Calculated properties

Hf2Mn (space group Fd-3m) was studied in LDA, where its density of electronic states g(E) within roughly 0.4 eV on either side of the Fermi level equals 0.929 states/eV per atom.
Within SCAN, the point defect N_O in CuO (space group P4_2/mmc) (25% N-doped) is found to have a density of electronic states g(E) within roughly 0.4 eV on either side of the Fermi level of 0.433 states/eV per atom.
Within optB88-vdW, YTh3P7Cl (space group Cm) (far pair) is found to have a density of electronic states g(E) within roughly 0.4 eV on either side of the Fermi level of 0.225 states/eV per atom.
The neutral point defect Sb_P (next to 5 In) in In2AlP2Sb (space group I4mm) (30-atom host supercell) was studied in PBE, where its density of electronic states g(E) within roughly 0.4 eV on either side of the Fermi level equals 0.308 states/eV per atom.
Within vdW-DF, the neutral point defect V_Mo (site 3 of 3) in Mo3TaS6Se2 (space group P3m1) (36-atom host supercell) is found to have a density of electronic states g(E) within roughly 0.4 eV on either side of the Fermi level of 0.389 states/eV per atom.
Within rSCAN, NbC (space group I4/mmm) (with +1.6% equibiaxial strain applied parallel to (001)) is found to have a density of electronic states g(E) within roughly 0.4 eV on either side of the Fermi level of 0.356 states/eV per atom.
Within RPBE, the point defect Zr_Ti in ordered Hf0.5Ti0.5N (space group P4/mmm) (25% Zr-doped) is found to have a density of electronic states g(E) within roughly 0.4 eV on either side of the Fermi level of 0.401 states/eV per atom.
Within LAK, the neutral point defect N_i in Ta6C2N (space group P312) (27-atom host supercell) is found to have a density of electronic states g(E) within roughly 0.4 eV on either side of the Fermi level of 0.340 states/eV per atom.
Within PBE, the neutral point defect V_Au in Hf2Au (space group I4/mmm) (biaxial ε∥ = -0.75% on (001), 27 atoms/cell) is found to have a density of electronic states g(E) within roughly 0.4 eV on either side of the Fermi level of 0.525 states/eV per atom.
Within PBEsol, YTh3N4 (space group Pm-3m) is found to have a density of electronic states g(E) within roughly 0.4 eV on either side of the Fermi level of 0.376 states/eV per atom, a Hill shear modulus of 97.47 GPa, a VRH-averaged elastic modulus E of 249.2 GPa, an ω_max(Γ) of the simulation cell of 373.5 1/cm, a VRH Poisson's ratio of 0.278 and an aggregate compressional wave velocity VP of 5.444 km/s.
Within PBE, LaYB4C4 (space group P4/m) is found to have a density of electronic states g(E) within roughly 0.4 eV on either side of the Fermi level of 0.184 states/eV per atom.
Within PBE, the neutral point defect V_Sr (17-fold site) in Sr3Zn4Sb4 (space group C2/m) (33-atom host supercell) is found to have a density of electronic states g(E) within roughly 0.4 eV on either side of the Fermi level of 0.331 states/eV per atom.
Al substituting for Cd in Nb2Cd3P4 (space group P-43m) (1 in 12) was studied in PBEsol, where its density of electronic states g(E) within roughly 0.4 eV on either side of the Fermi level equals 0.554 states/eV per atom.
The point defect C_N (site 1 of 2) in Ga3N2P (space group P6_3mc) (8.33% C-doped) was studied in PBE, where its density of electronic states g(E) within roughly 0.4 eV on either side of the Fermi level equals 0.070 states/eV per atom.
The neutral point defect S_Ta in TaWS4 (space group P-3m1) (36-atom host supercell) was studied in LDA, where its density of electronic states g(E) within roughly 0.4 eV on either side of the Fermi level equals 0.282 states/eV per atom.
Within WC, TiAu4 (space group I4/m) (remark: doubtful) is found to have a density of electronic states g(E) within roughly 0.4 eV on either side of the Fermi level of 0.499 states/eV per atom.
Within PBE, RuCoIrNiSi8 (space group Pmm2) is found to have a density of electronic states g(E) within roughly 0.4 eV on either side of the Fermi level of 0.357 states/eV per atom.
The point defect Ge_Si in LaCu2Si2 (space group I4/mmm) (substitution level 1/10) was studied in PBEsol, where its density of electronic states g(E) within roughly 0.4 eV on either side of the Fermi level equals 0.273 states/eV per atom.
Within LDA, the point defect P_Se (site 1 of 2) in ordered TiS0.5SeTe0.5 (space group P-3m1) (25% P-doped) (remark: doubtful) is found to have a density of electronic states g(E) within roughly 0.4 eV on either side of the Fermi level of 0.666 states/eV per atom.
Within PBEsol, TaWMo3P5 (space group P3m1) is found to have a density of electronic states g(E) within roughly 0.4 eV on either side of the Fermi level of 0.395 states/eV per atom.
The point defect Si_Al (site 2 of 4) in AgAl (space group Pm) (substitution level 1/16) was studied in r2SCAN, where its density of electronic states g(E) within roughly 0.4 eV on either side of the Fermi level equals 0.293 states/eV per atom.
Within LDA, Sn2SiC (space group Pmn2_1) is found to have a density of electronic states g(E) within roughly 0.4 eV on either side of the Fermi level of 0.354 states/eV per atom.
LiAg (space group I4_1/amd) was studied in LAK, where its density of electronic states g(E) within roughly 0.4 eV on either side of the Fermi level equals 0.293 states/eV per atom.
ordered Hf0.25Ti0.75Si0.75Ge0.25 (space group Pm) was studied in PBE, where its density of electronic states g(E) within roughly 0.4 eV on either side of the Fermi level equals 0.407 states/eV per atom.
Within PBE, the point defect In_Pd in PdAu (space group R-3m) (substitution level 1/16) is found to have a density of electronic states g(E) within roughly 0.4 eV on either side of the Fermi level of 0.571 states/eV per atom.
Within r2SCAN+rVV10, WTaTe4 (space group P-6m2) is found to have a density of electronic states g(E) within roughly 0.4 eV on either side of the Fermi level of 0.410 states/eV per atom.
Within r2SCAN, the point defect Ag_Pt in Ti2PtNiSi2 (space group Pmn2_1) (substitution level 1/4) is found to have a density of electronic states g(E) within roughly 0.4 eV on either side of the Fermi level of 0.497 states/eV per atom.
Within optB88-vdW, inverse perovskite Sc3AlC is found to have a density of electronic states g(E) within roughly 0.4 eV on either side of the Fermi level of 0.419 states/eV per atom.
The neutral point defect B_i in LiPt6Zn (space group P4/mmm) (32-atom host supercell) was studied in PBEsol, where its density of electronic states g(E) within roughly 0.4 eV on either side of the Fermi level equals 0.693 states/eV per atom.
The point defect Bi_Se in TiSeS (space group P-3m1) (25% Bi-doped) was studied in LDA, where its density of electronic states g(E) within roughly 0.4 eV on either side of the Fermi level equals 0.354 states/eV per atom.
Within PBEsol, the point defect Ta_Mo (site 4 of 4) in TiMo2SiC4 (space group P3m1) (25% Ta-doped) is found to have a density of electronic states g(E) within roughly 0.4 eV on either side of the Fermi level of 0.476 states/eV per atom.
The neutral point defect B_i in ZrNb3B8 (space group P6/mmm) (24-atom host supercell) was studied in r2SCAN, where its density of electronic states g(E) within roughly 0.4 eV on either side of the Fermi level equals 0.277 states/eV per atom.